Calculated properties

When orthorhombic Y2CrN3 (Immm) is calculated with DFT (PBEsol), the cell volume per atom is 12.3 Å³ per atom.
When tetragonal Cd3ZnSn4As8 (P-4) is calculated with rev-vdW-DF2, the cell volume per atom is 28.0 Å³ per atom.